Task: estimate the PBEsol+U result for K2CoTe2 [Ibam].
Answer: ε(0) 8.8

Q: What does r²SCAN+rVV10 give for AcCl2F [P6_3/mmc]?
A: The ε(0) is 7.8.